evGW0@r²SCAN gives SnSi3 [Pmmn] (-0.75% biaxial strain in the (010) plane) a calculated energy gap of 0.8 eV.
HLE16 predicts that BaScF5 [P4/mmm, tetragonal] (on the lattice of BaYF5) has a calculated energy gap of 3.8 eV.
DFT (r2SCAN) gives CsKTlTaSe4 [I222, orthorhombic] a highest Γ-point phonon frequency of the simulation cell of 273.1 cm^-1 and an energy relative to the composition-weighted average of K2TlTaSe4 and Cs2TlTaSe4 in their I-42m forms of 3.300 meV per atom.
DFT (PBEsol) predicts that CuInZrSe3 [P2_1/m, monoclinic] has a ΔEf of -0.8 eV atom⁻¹.
PET-OMat-S (machine-learned potential) predicts that Hf2ZnC [P6_3/mmc, hexagonal] has a ΔEf of -0.6 eV atom⁻¹.
MS0 predicts that Al3B2As5 [R3m, rhombohedral] (+1.2% biaxial strain in the (10-10) plane) has a ΔE vs. the undeformed cell of 3.559 meV per atom and an avg. in-plane stress (+ = tension) of 2.449 GPa.
rMS-RPBEl predicts that MgAgBi [P4/nmm, tetragonal] has a ΔEf of -0.2 eV atom⁻¹.
PET-MAD-S 1.6 (machine-learned potential) gives BaY2O4 [Cmcm, orthorhombic] (remark: without LO-TO splitting) a highest-frequency Γ mode without LO–TO splitting of 582 cm^-1.